DFT results

crystal	symmetry	system	functional	magnetic moment on the Co atom [μ_B]
Ru	P63/mmc	solute Co on the (0001) surface, unreconstructed, with the B step (close-packed, with a triangular microfacet), on the vicinal (01-19) surface with terraces 10.5 Å wide on average, between A and B steps in turn, one Co per 8.1 Å of step, with Co as an adatom on the terrace, in an hcp hollow	LDA on rescaled PBEsol geometries	1.3
Mo3Si	Pm-3n	Co on Si's site	optB86b-vdW on r2SCAN geometries	0.42